DFT results

r2SCAN+D3(BJ)-ATM gives In5GaSe3S3 [Cm] a volume of 27.4 Å³/atom. HSE06 gives the TiWN(110) surface [I4_1md, tetragonal] (t_film = 6.0 Å) a density of states within about 0.2 eV of the Fermi level of 0.531 states/eV per atom. HSE06+D3(BJ) predicts that NbSeS [Cm, monoclinic] has a calculated band gap of 0.00 eV. PBEsol gives the Sc4CoNi3(110) surface [P4/mmm, tetragonal] (t_film = 8.8 Å) a density of states within about 0.2 eV of the Fermi level of 0.675 states/eV per atom and a largest spin moment on one atom of 0.000 μB. MACE-MPA-0 (machine-learned potential) gives Ag replacing In (site 1 of 4) in CaY2In9 [P4/mmm, tetragonal] (site fraction 1/18) a substitution energy of 0.19 eV. HSE06 predicts that neutral antisite Nb on the In sublattice in HfNbIn [I4mm, tetragonal] (27-atom simulation cell) has a density of states within about 0.4 eV of the Fermi level of 0.595 states/eV per atom. HSEsol predicts that the TaNb2Ge2(100) surface [P4/mbm, tetragonal] (t_film = 3.4 Å) (remark: doubtful: it includes the strain energy of another functional's geometry) has a surface energy of 2.76 J/m2. LDA gives the Pb3Sn2S2Se3(11-20) surface [R3m, rhombohedral] (t_film = 4.2 Å) an electron affinity of 3.68 eV. N12 predicts that Cd3Hg3S2Te4 [Pm, monoclinic] has a calculated gap between filled and empty levels of 0.000 eV. PET-OMAD-S (machine-learned potential) predicts that the (100) surface of In5P3Sb2 [C2] (9.7 Å film) has a surface energy of 0.69 J/m2. r2SCAN+SOC predicts that the NaLiZnTe2(11-20) surface [P3m1, trigonal] (t_film = 8.8 Å) has an ionization potential of 5.05 eV. PBEsol gives neutral antisite Mg on the In sublattice in Mg3Pt3In2 [P6_3/mcm, hexagonal] (32-atom supercell, referenced to the pure elements) a formation energy of -0.54 eV. PBEsol predicts that the (100) surface of TiMn2Ga5 [I4/mmm] (9.5 Å film) has a density of states within about 0.2 eV of the Fermi level of 0.556 states/eV per atom, a spin polarisation near the Fermi level of -8.48 % and a largest spin moment on one atom of 3.152 μB. BEEF-vdW predicts that a neutral missing Hf atom (4-fold site) in ordered Hf0.75Zr0.25S1.25Te0.75 [Pm, monoclinic] (24-atom supercell, referenced to the pure elements) (remark: doubtful: it includes the strain energy of another functional's geometry) has a formation energy of 5.05 eV. PBEsol gives Sn substituting for Si in Cr3Si [Pm-3n] (1 in 8) a substitution energy of 2.80 eV. r2SCAN+D3(BJ)-ATM gives Ga replacing Si (12-fold site) in Ti10Si7 [P-31m, trigonal] (site fraction 1/14) a density of states within about 0.4 eV of the Fermi level of 0.702 states/eV per atom. optB88-vdW predicts that Cl replacing O in SrLa2AlO [P2/m, monoclinic] (site fraction 1/6) has a density of states within about 0.4 eV of the Fermi level of 0.616 states/eV per atom. HSE06 predicts that CuZnF5 [C2/c, monoclinic] (remark: not the ground state) has a lattice constant a of 8.352 Å, a lattice constant b of 6.142 Å and a lattice constant c of 7.265 Å. optB88-vdW predicts that W replacing La in La2Cu2O5 [Pbam, orthorhombic] (site fraction 1/8) (remark: doubtful: it includes the strain energy of another functional's geometry) has a substitution energy of 3.74 eV. LDA predicts that a neutral missing In atom in SrInBi2 [P4/mmm, tetragonal] (32-atom supercell, referenced to the pure elements) (remark: doubtful: it includes the strain energy of another functional's geometry) has a formation energy of 0.54 eV. HSE06 gives the ordered In0.8Ga0.2As(100) surface [I-4m2, tetragonal] (t_film = 8.5 Å) an electron affinity of 3.83 eV. PBEsol predicts that LiZrRhPb [F-43m, cubic] has a bulk modulus of 127 GPa. mBEEF predicts that neutral antisite Au on the Zn sublattice (5-fold site) in Ba2Au4Zn3Ga [P-4m2, tetragonal] (30-atom simulation cell) has a density of states within about 0.4 eV of the Fermi level of 0.418 states/eV per atom. HSE06 predicts that Cd substituting for Pd in ZrPdSi [Pnma] (1 in 8) has a calculated gap between filled and empty levels of 0.000 eV. SevenNet-0 (machine-learned potential) predicts that the HfTi5Ga6(001) surface [Immm, orthorhombic] (t_film = 6.0 Å) has a surface energy of 1.59 J/m2. HSEsol gives the Nb8Fe(001) surface [Fmmm, orthorhombic] (t_film = 13.6 Å) a density of states within about 0.2 eV of the Fermi level of 0.850 states/eV per atom. HISS+SOC predicts that NaBaHgBi [F-43m, cubic] has a calculated smallest direct gap of 0.809 eV. LDA gives the V2Pd3(110) surface [I4/mmm, tetragonal] (t_film = 7.6 Å) a magnetic moment of 0.32 μB/atom. HISS gives the (110) surface of CoNi2Te2 [Ibam] (10.3 Å film) a density of states within about 0.2 eV of the Fermi level of 0.374 states/eV per atom. HISS gives Pd2AuSn4 [R-3m, rhombohedral] a density of states within about 0.4 eV of the Fermi level of 0.294 states/eV per atom. PBEsol gives a neutral missing Ga atom in Sr5Au2Ga [Fmmm, orthorhombic] (32-atom simulation cell) (remark: doubtful: it relaxed to a cell whose proportions differ from the given one's by over 8%) a density of states within about 0.4 eV of the Fermi level of 0.808 states/eV per atom. rev-vdW-DF2 gives NbAu4 [I4/mmm, tetragonal] (remark: doubtful: it includes the strain energy of another functional's geometry) a formation energy of -0.11 eV/atom.